Calculated properties

At the PW91 level, ordered Ge0.375Sn0.25Si0.375 (Cm, #8) shows a near-Fermi-level density of states (DOS, window half-width ≈ 0.4 eV) of 0.075 states/eV per atom.
According to DFT (PBEsol), a neutral carbon vacancy (site 3 of 3) in Zr8C3N5 (P1, #1) (calculated in a cell of 32 atoms) has a near-Fermi-level density of states (DOS, window half-width ≈ 0.4 eV) of 0.275 states/eV per atom.
According to DFT (PBEsol), substitutional phosphorus on the sulfur site in a sheet of Nb2CS2 (25% P-doped) has a near-Fermi-level density of states (DOS, window half-width ≈ 0.4 eV) of 0.375 states/eV per atom.
At the DFT (PBEsol) level, substitutional antimony on the molybdenum site in Mo2CrN3 (P-6m2, #187) (25% Sb-doped) shows a near-Fermi-level density of states (DOS, window half-width ≈ 0.4 eV) of 0.518 states/eV per atom.
According to LDA+SOC, substitutional silver on the platinum site (next to 2 Au and 10 Pt) in Pt3Au (Cmmm, #65) (16.7% Ag-doped) has a near-Fermi-level density of states (DOS, window half-width ≈ 0.4 eV) of 0.823 states/eV per atom.
At the DFT (PBEsol) level, a neutral germanium vacancy (site 2 of 2) in Si4Ge3C (P-42m, #111) (32-atom supercell at -3% (001) epitaxial strain) shows a near-Fermi-level density of states (DOS, window half-width ≈ 0.4 eV) of 0.259 states/eV per atom.
According to DFT (PBEsol), a neutral bismuth vacancy in CoBi (P63/mmc, #194) (calculated in a cell of 32 atoms) has a near-Fermi-level density of states (DOS, window half-width ≈ 0.4 eV) of 1.132 states/eV per atom.
According to DFT (PBEsol), the (11-20) surface of NiAs-type NiBi (P63/mmc) (4.1 Å film) has a near-Fermi-level density of states (DOS, window half-width ≈ 0.4 eV) of 0.525 states/eV per atom.
At the DFT (PBEsol) level, a neutral carbon vacancy in CSi3 (P3m1, #156) (calculated in a cell of 36 atoms) shows a near-Fermi-level density of states (DOS, window half-width ≈ 0.4 eV) of 0.175 states/eV per atom.
At the PBE+D3(BJ) level, a neutral Sb-on-In antisite in InGa2As2Sb (P3m1) (24-atom cell) shows a near-Fermi-level density of states (DOS, window half-width ≈ 0.4 eV) of 0.163 states/eV per atom.
According to DFT (PBEsol), a neutral osmium vacancy in TiOsP (P31m, #157) (calculated in a cell of 27 atoms) has a near-Fermi-level density of states (DOS, window half-width ≈ 0.4 eV) of 0.615 states/eV per atom.
At the vdW-DF-cx level, substitutional selenium on the arsenic site in Ga3NPAs (P3m1, #156) (1 out of 4) shows a near-Fermi-level density of states (DOS, window half-width ≈ 0.4 eV) of 0.083 states/eV per atom.
At the DFT (r2SCAN) level, substitutional gallium on the aluminum site (site 3 of 4) in Al2AsN (Cm, #8) (1 out of 16) shows a near-Fermi-level density of states (DOS, window half-width ≈ 0.4 eV) of 0.037 states/eV per atom.
According to rev-vdW-DF2, substitutional gold on the platinum site in Cr3Si-type Mo3Pt (12.5% Au-doped) has a near-Fermi-level density of states (DOS, window half-width ≈ 0.4 eV) of 0.925 states/eV per atom.
At the r2SCAN+SOC level, a neutral silicon vacancy in Ti3MoSi2C6 (C2, #5) (calculated in a cell of 36 atoms) (remark: doubtful: the average over energy may be far from the value at the Fermi level itself, and can even change the other way) shows a near-Fermi-level density of states (DOS, window half-width ≈ 0.4 eV) of 0.280 states/eV per atom.
At the DFT (PBE) level, substitutional indium on the vanadium site in MnB2VO6 (R-3, #148) (1 out of 4) shows a near-Fermi-level density of states (DOS, window half-width ≈ 0.4 eV) of 0.316 states/eV per atom, a spin polarisation near the Fermi level of 99.97 %, a total spin magnetic moment of the cell of 22 μB and a largest on-site spin moment of 3.763 μB.